Computed values

Q: What does B2GP-PLYP-D3(BJ)//ωB97X-D3(BJ) give for gaseous Ru(C2H4)(CO) (name: carbonyl(ethylene)ruthenium) (remark: not checked against measurements; spin-contaminated)?
A: The vertical detachment energy of the anion is 1.71 eV.

Task: estimate the ωB97M-V//ωB97X-D3(BJ) result for gaseous CoF(CO)3 (name: tricarbonylfluorocobalt) (remark: not checked against measurements).
Answer: vertical detachment energy of the anion 2.03 eV

Q: What does r2SCAN-D4//ωB97X-D3(BJ) give for gaseous AlF3(NHMe2) (name: (dimethylamine)trifluoroaluminium) (remark: not checked against measurements; the ion is at best metastable)?
A: The vertical photodetachment energy of the anion (loosely associated fragments) is 2.59 eV.

Task: estimate the B2GP-PLYP-D3(BJ)//ωB97X-D3(BJ) result for gaseous FeI2(CO)2 (name: dicarbonyldiiodoiron) (remark: not checked against measurements; spin-contaminated; probably a little low, as the bonds to iodine come out too short).
Answer: vertical detachment energy of the anion 3.16 eV

Task: estimate the r2SCAN-D4//ωB97X-D3(BJ) result for gaseous MoO(NH2)2 (name: diamidooxomolybdenum) (remark: not checked against measurements).
Answer: vertical detachment energy of the anion 0.90 eV

Task: estimate the B2GP-PLYP-D3(BJ)//ωB97X-D3(BJ) result for gaseous CH2(SiCl3)2 (name: bis(trichlorosilyl)methane) (remark: not checked against measurements).
Answer: vertical detachment energy of the anion 2.88 eV

Task: estimate the B2GP-PLYP-D3(BJ)//ωB97X-D3(BJ) result for gaseous Zr(NEt2) (name: (diethylamido)zirconium) (remark: not checked against measurements; spin-contaminated; an electronic state is unsure).
Answer: vertical detachment energy of the anion 0.43 eV

Q: What does B2GP-PLYP-D3(BJ)//ωB97X-D3(BJ) give for gaseous RhOF2 (name: difluorooxorhodium) (remark: not checked against measurements; the double hybrid and the other functionals disagree; spin-contaminated; an electronic state is unsure)?
A: The vertical detachment energy of the anion is 4.70 eV.